Computed values

| crystal | space group | case | method | remark | result |
|---|---|---|---|---|---|
| amorphous InGaO_x (In/Ga = 2/1) | - | O atom (bonded to 3 In and 1 Ga; 3.49 Å from the defect) at an O vacancy holding two H (charge +2; as one H on metal and a hydroxyl; the missing O was bonded to 1 In and 2 Ga; nearest metals Ga at 2.0 Å, Ga at 2.1 Å, In at 2.4 Å, In at 3.0 Å and Ga at 3.7 Å) | DFT-r2SCAN | not checked against measurements; a learned potential made the glass; without the cell's charged background, about 0.2 eV higher per unit of positive charge; with the core hole its sign may differ | O 1s binding energy shift without final-state effects, relative to the O average in the defect-free film 0.59 eV; ΔE_B(O 1s, initial state) with respect to the same site in the defect-free cell 0.38 eV |
| added Cr atom in a-SiN:H (H content 20 at.%) | - | ε_F = E_g/2, referenced to the VBM | DD-PBE0 on r2SCAN geometries | not checked against measurements; the glass is a bond-switching model; no lower charge was tried; the guest binds to a flaw of the glass in some cells | charge state with the lowest formation energy 0.00 e |
| a shorted capacitor of polar (Pca21) HfO2 (001) between W(110) electrodes | - | 8 cation planes thick, bcc W strained to fit the film, abrupt single-domain model, polarization counted from cubic fluorite, with 1/2 O added for each outermost cation at its top interface, polarized toward the top interface | PBEsol on r2SCAN+rVV10 geometries | the same calculation in HSE06 missed its lab check | conduction-band offset from the electrode Fermi level (P away from the interface) 1.57 eV; Schottky barrier for electrons Φ_Bn (P toward the contact) 1.86 eV; hole Schottky barrier height with polarization pointing away from the interface 2.82 eV; hole barrier height for polarization directed toward the interface 2.53 eV |
| BeSe | F-43m | in shear on (111) along [11-2], other stresses relaxed | DFT-r2SCAN | this method missed its lab check; another distortion may set in much earlier | ideal shear strength (first maximum of the true stress) 9.63 GPa; τ_ideal/G 0.204 |
| AlH(CH₃)(NH₂) + NH₃ → AlH(NH₂)₂ + CH₄ (gas-phase protonolysis) | - | - | r2SCAN-D4//ωB97X-D3(BJ) | the same calculation in ωB97M-V missed its lab check on activation energies | ΔH‡ (298 K, singlet path, vs. separated reactants) 18.9 kJ mol⁻¹ |
| hexagonal La2O3 | P-3m1 | Ge on La's site next to Zr on La's site, charge +2 | DFT-r2SCAN | - | Bader charge on a single O atom at 0.9 Å from the defect centre -1.39 e; Bader charge on a single O atom at 2.2 Å from the defect centre -1.32 e; avg. Bader charge (2 O sites, 2.6 Å from defect center) -1.38 e; O Bader charge averaged over 2 atoms of the type with the lower signed value among 2 types 3.0 Å from the defect center -1.42 e; average Bader charge of 2 O atoms 3.0 Å from the defect center (higher-valued of 2 types at that distance) -1.34 e; avg. Bader charge (2 La sites, 3.2 Å from defect center) 2.11 e |
| hydroxylated m-ZrO₂ (001) surface, bridging OH density 7.5 nm⁻², following replacement of 3.7 OH nm⁻² by F | - | reaction OH(surface) + 1/2 F2(g) → F(surface) + 1/2 O2(g) + 1/2 H2(g), lateral cell area of 1.07 nm² | HSE06//r2SCAN+rVV10 | not checked against measurements | average reaction energy from zero to this coverage -0.78 eV |
| the reaction SiH3Cl* → SiH3* + Cl* on Si-terminated C54-TiSi2(111) precovered with 15.4 F per nm² | - | 1.36 nm² cell | r2SCAN+rVV10//rev-vdW-DF2 | the same calculation in rev-vdW-DF2 missed its lab check on clean surfaces' barriers; the surface itself rearranges; the layer rearranges into a lower form than its reference; the layer has a lower arrangement that the search missed; the barrier may be too high, as the path starts above the reactants' lowest state; counts from the reactant's rearranged layer; the top may be too high, as its layer is in a higher form than the reactant's; may include a further rebuilding of the surface | E_TS − E_IS, with the adsorbed reactant as initial state 2.07 eV |
| Si | Fd3̄m, #227 | Ar_i at the Lomer dislocation, Burgers vector 1/2⟨110⟩, line along ⟨110⟩, glide plane (001), core structure: 5/7 ring, one defect per 15.4 Å of line | DFT-r2SCAN | the crystal between the cell's cores is strongly sheared | d_NN(Ar), bulk, q = 0 2.55 angstrom; Löwdin charge of Ar in the bulk, charge state 0 0.30 e; defect-induced volume change upon relaxation in the bulk, charge 0 25.0 Å³ |
| m-HfO₂ | - | complex of a Si atom occupying a Hf lattice site and a Si atom occupying a Hf lattice site, C1-symmetric defect with net charge +1 | HSE06 at r2SCAN's lattice | - | mean distance from Si to 3 O neighbours for the defect's Si with the shorter distance to its nearest O, 96-site cell, one k-point 1.655 angstrom; mean silicon–oxygen neighbour distance (4 neighbours), defect's Si lying farther from its nearest O, 96-site cell, single-k-point sampling 1.738 angstrom |
| cubic Y₂O₃ | Ia3̄, #206 | complex of an Al atom occupying an Y lattice site and a N atom occupying an O lattice site, charge +2, spin 1/2, on the Y site with 6 O at a mean 2.28 Å, about C1 symmetry, nucleus: Y with 6 O at 2.19 to 2.44 Å, 3.35 Å from the atom with the most spin | PBEsol on HSE06 geometries | - | local spin population from Voronoi analysis 0.008 electrons |
| amorphous SiO₂ with a surface OH concentration of 4.1 × 10¹⁴ cm⁻² | - | etch step (*O)3Si(OH) + HF(g) + NH3(g) → (*O)2SiF(OH) + *OH + NH3(g) (HF breaking the Si-O back bond, with NH3 as the proton's relay), 1.45 nm² cell, Si site starting with 1.59, 1.61, 1.64 and 1.65 Å bonds to O | ωB97M-V//r2SCAN+rVV10 with a CCSD(T) cluster correction | not checked against measurements; a proton is already shared or passed in the adsorbed state; one patch of a glass that a learned potential made; one site of one small amorphous model; the surface is metastable, as it has a lower form | combined adsorption energy of the two reactant molecules before reaction (negative = exothermic) -1.55 eV |
| 3C-GaP | - | complex of a Zn atom occupying a Ga lattice site and a P monovacancy, charge +1, spin 1/2, about C3v symmetry, nucleus: Ga with 4 P at 2.36 to 2.39 Å, 3.68 Å from the atom with the most spin, mean of 6 alike | DD-PBE0 on HSE06 geometries | this charge is never the stable one | local spin population from Voronoi analysis 0.007 electrons |
| amorphous oxide with a metal composition of In:Ga:Zn = 1:3:6 | - | O atom (bonded to 1 In, 2 Ga and 1 Zn; 2.86 Å from the defect) at an O vacancy holding one H (charge +1; as H on metal; the missing O was bonded to 2 Ga and 1 Zn; nearest metals Ga at 1.8 Å, Ga at 1.8 Å, Zn at 2.6 Å, Zn at 3.2 Å and Ga at 3.4 Å) | HSE06 on r2SCAN geometries | such values missed their lab check; a learned potential made the glass; the sign means little, as η is near 1 | NQCC C_Q for ¹⁷O -4.53 MHz |
| Mo–Cl bond scission in surface-bound Mo((CH₃)₃CN)2Cl₂, yielding Mo((CH₃)₃CN)2Cl* and Cl*, on a (110) molybdenum surface with 14.3 coadsorbed Zn atoms per nm² | - | simulation cell of 1.75 nm² in the surface plane | optB88-vdW//rev-vdW-DF2 | the same calculation in rev-vdW-DF2 missed its lab check on clean surfaces' barriers; the clean surface's value is doubtful | coverage-induced shift of the transition-state energy from its clean-surface value, both relative to the gas phase 3.73 eV |
| amorphous In₂O₃ | - | In atom (bonded to 5 O; 4.00 Å from the defect) at interstitial H (charge -1; as a hydroxyl; nearest metals In at 2.6 Å, In at 2.7 Å, In at 2.7 Å, In at 2.7 Å and In at 2.9 Å) | DFT-r2SCAN | not checked against measurements; a learned potential made the glass; it may ionize in a larger cell; metals trap two of the electrons, and in HSE06 such forms are almost never as stable as charge +1; without the cell's charged background, about 0.2 eV higher per unit of positive charge; with the core hole its sign may differ | In 1s binding energy shift without final-state effects, relative to the In average in the defect-free film 0.27 eV; ΔE_B(In 1s, initial state) with respect to the same site in the defect-free cell -0.09 eV |
| initially unpassivated InP(110) with oxygen adsorbed to an areal density of 24.5 atoms/nm² | - | removal of one surface atom as InO(g), lateral cell area of 1.47 nm² | rev-vdW-DF2//r2SCAN+rVV10 | not checked against measurements; a rebuilt layer, which a real surface needn't reach; an upper bound | minimum removal energy over the sites sampled, any ligands coming from the surface 5.31 eV |
| Ge(100)-(2×1), with one H on each dimer atom | - | etch step (*Ge)2(*GeH)Ge• + CH3F(g) → (*Ge)2(*GeH)GeF + CH3(g) (the dangling bond taking F from CH3F), 1.28 nm² cell | r2SCAN+rVV10 | - | Ge-F distance at the transition state (a bond that the reaction forms) 2.04 Å; fluorine–carbon separation in the transition state for the bond that breaks 1.77 angstrom; TS imaginary frequency (lower bound) 644 cm-1 |
| gaseous SnEt2Cl2 | - | name: dichlorodiethyltin | binary-encounter-Bethe (BEB) theory on G0W0 levels//ωB97X-D3(BJ) | not checked against measurements | total electron-impact ionization cross section at 100 eV 21.8 Å²; total electron-impact ionization cross section at 200 eV 16.7 Å²; total electron-impact ionization cross section at 500 eV 9.55 Å²; total electron-impact ionization cross section at 1000 eV 5.72 Å² |
| MgZnO₂(Pmc21):Nb_Zn 6.25%, 1.3×10²¹ cm⁻³ | - | ordered alloy, periodic dopants in charge state q = 0, undoped lattice parameters from r2SCAN, w/o SOC | LAK on r2SCAN geometries | the same calculation in HSE06 missed its lab check | a-axis optical effective mass of the pure host with the Fermi level rigidly shifted to give the same electron density 0.496 m₀; m_opt,b of the pristine host under rigid-band electron doping to the same carrier concentration 0.514 m₀; m*_opt ∥ c (undoped host, rigid bands, same n) 0.505 m₀ |
| phosphosilicate glass (P/Si molar ratio 0.125, simulated as Si₃₂P₄O₇₄) | - | reaction Si-O + CH3OH → Si-OCH3 + H-O of one molecule with one Si-O bond, at one 1.63 Å bond picked for a low transition state, with the attacked Si bonded to 4 O, and the leaving O to 1 P and 1 Si at an angle of 155° to the bond, at the transition state | r2SCAN+rVV10 | the glass is a bond-switching model | Bader charge on Si at the site of attack 3.25 e; Bader charge on the leaving O atom -1.50 e; Bader effective charge of the O atom originating from the molecule -1.36 e; transferred-H Bader charge 0.70 e |
| m-Hf₀.₅Zr₀.₅O₂ (1̄11) slab in vacuum (P21/c, 6 cation layers) | - | Hf and Zr in alternate planes, bare, 2 Nd on Hf sites and 1 O vacancy per 44 Å² cell, dopants in the second cation layer | LDA on r2SCAN+rVV10 geometries | not checked against measurements; includes a move of the O vacancy to the surface | E_sol, Nd from hexagonal Nd₂O₃, monoclinic HfO₂ given off 0.185 eV per Nd; change in the vacuum level difference across the slab relative to the undoped slab (surface closer to the dopants minus surface farther away) -0.16 eV |
| gas-phase abstraction Ru(Me-amd)2(CO)2 + CH3 → Ru(CH3NC(CH2)NCH3)(Me-amd)(CO)2 + CH4 | - | Me-amd: N,N'-dimethylacetamidinate | transition-state theory with Eckart tunneling on PBE0-D3(BJ)//ωB97X-D3(BJ) | not checked against measurements | decadic logarithm of the reaction rate constant in cm³ per molecule per second at 100 °C in the high-pressure limit -16.3; decadic logarithm of the reaction rate constant in cm³ per molecule per second at 200 °C in the high-pressure limit -15.8; decadic logarithm of the reaction rate constant in cm³ per molecule per second at 300 °C in the high-pressure limit -15.3; decadic logarithm of the reaction rate constant in cm³ per molecule per second at 400 °C in the high-pressure limit -15.0 |
| single Zr adatom at a type-A step edge (square microfacet) of Ru(0001) | - | - | transition-state theory on r2SCAN+rVV10 with PBEsol's prefactor | this method missed its lab check on barriers; the slab's magnetism may be an artefact; the prefactor is assumed, and may be tenfold off | push-out rate per path for descending the step at 25 °C 1.8e+06 s⁻¹; push-out rate per path for descending the step at 100 °C 3.1e+07 s⁻¹; push-out rate per path for descending the step at 250 °C 7.7e+08 s⁻¹; push-out rate per path for descending the step at 400 °C 4.6e+09 s⁻¹ |